Calculated properties

SnSe2, sheet by MACE-MPA-0+D3(BJ) (machine-learned potential) => energy of formation -0.31 eV/atom
PdPtCd$_4$Zn$_2$ (Pmm2, orthorhombic), superlattice, 2/2 stacking by PET-MAD-S 1.6 (machine-learned potential) => energy of formation -0.22 eV/atom
Ti2MoWSe8 (P-6m2), 2 + 2 superlattice by r2SCAN+D3(BJ) => energy of formation -0.91 eV/atom
HfZrS$_2$Te$_2$ (Pm, monoclinic) by PBE+D3(BJ) => energy of formation -1.26 eV/atom
Pt$_3$Se$_4$Te$_2$, freestanding sheet by DFT (LDA) (remark: doubtful: it includes the strain energy of another functional's geometry) => energy of formation -0.25 eV/atom
MgZnCd$_2$Se$_4$ (Pc, monoclinic), superlattice, 2/2 stacking by DFT (PBE) => energy of formation -0.79 eV/atom
CoNiGe$_4$ (P4/mmm, tetragonal) by rSCAN (remark: doubtful: it includes the strain energy of another functional's geometry) => energy of formation -0.09 eV/atom
HfZrTa$_2$Se$_8$ (P2/m, monoclinic) by r2SCAN+D3(BJ) => energy of formation -1.21 eV/atom
ZrTiCl$_8$ (P$\bar{1}$, triclinic), superlattice, 2/2 stacking by DFT (LDA) => energy of formation -1.95 eV/atom
Sc$_2$NbVSi$_4$ (Pm, monoclinic), superlattice, 2/2 stacking by PET-OMAD-S (machine-learned potential) => energy of formation -0.73 eV/atom
Ba2Sb (I4/mmm) by SCAN (remark: doubtful: it includes the strain energy of another functional's geometry) => energy of formation -0.98 eV/atom
NaAgCl2 (Pmmn), 2 + 2 superlattice by DFT (r2SCAN) (remark: doubtful: it includes the strain energy of another functional's geometry) => energy of formation -1.36 eV/atom
TaNbC (P3m1, trigonal) by vdW-DF-cx (remark: doubtful: it includes the strain energy of another functional's geometry) => energy of formation -0.63 eV/atom
InBSb2 (P-4m2) by r2SCAN+D3(BJ) (remark: doubtful: it includes the strain energy of another functional's geometry) => energy of formation 0.31 eV/atom
Mg$_2$PI (R3m, rhombohedral) by DFT (PBEsol) => energy of formation -0.65 eV/atom
ZrSeTe, freestanding sheet by MACE-MPA-0 (machine-learned potential) (remark: doubtful: it includes the strain energy of another functional's geometry) => energy of formation -1.03 eV/atom